Calculated properties

crystal  symmetry  system  method  remark  result  lab value
(10-10) hexagonal GaInO3 surface  -  5.8 Å film  HSE06@PBE  -  calculated band gap 2.9 eV  bulk GaInO3 (β-Ga2O3 type, C2/m): band gap = 3.3 eV (approximate)
CaFCl  P63/mmc, hexagonal  neutral point defect H_{i}, 24-atom cell, from the pure elements  SCAN  doubtful: it includes the strain energy of another functional's geometry  formation energy E_f 2.5 eV  -
SrAu2  P6/mmm  (11-20) surface, 4.8 Å film  r2SCAN+rVV10  -  work function 4.4 eV  -
In2ZnTe3Se  Cm, monoclinic  -  PBEsol  -  hole effective mass (harmonic mean over directions) 0.169 m₀; enthalpy of mixing ΔH_mix from the I-42m end members ZnIn2Se4 and ZnIn2Te4 6.757 meV per atom  -
PtPdGeSi  P21/m  -  PBEsol  -  cell volume per atom 15 Å³ per atom  -
WMo2  Fmmm  -  PW91  -  DOS near EF (about ±0.2 eV) 0.591 states/eV per atom  -
(1 0 0) Al2Ga2InAs5 surface  I-4m2, tetragonal  8.1 Å film  revPBE+D3(BJ)  -  IP 4.8 eV  -
ThSiO4  I41/amd  -  LAK  doubtful  hole effective mass (harmonic mean over directions) 1.331 m₀  -
Al6In3CN8  P1, triclinic  far pair  r2SCAN  -  net spin magnetisation per cell 2 μB; maximum atom-resolved spin moment 0.391 μB  -
CuNi  C2/m, monoclinic  -  LDA  doubtful  DOS near EF (about ±0.2 eV) 1.030 states/eV per atom  -
GaIn3Se3S  P3m1, trigonal  point defect Pb_{Ga}, 1 in 4  r2SCAN+D3(BJ)  -  cell parameter a 3.960 angstrom; lattice constant c 16.63 angstrom; average bond length at the dopant site (4 nearest neighbors) 2.834 angstrom; volumetric strain based on volume per atom 2.452 %  -
(1 1 0) B2 AlCo surface  -  8.0 Å film  PBEsol  -  average nearest-neighbor distance 2.411 angstrom; film thickness (nucleus to nucleus) 6.184 angstrom; minimum interatomic distance 2.380 angstrom  -